Computed values

| Formula | Symmetry | Method | Remark | Formation energy from the elements [eV per atom] |
|---|---|---|---|---|
| ordered Sn₀.₂₅Si₀.₇₅O₂ | No. 42 | DFT (PBE) | doubtful: it includes the strain energy of another functional's geometry | -2.29 |
| CaIn₂Si₂ | No. 99 | DFT (r2SCAN) | doubtful: it includes the strain energy of another functional's geometry | 0.02 |